| compound | space group | theory | calculated bandgap [eV] |
|---|---|---|---|
| ZnGaBO4 | I-4 | HSE06 hybrid DFT | 5.04 |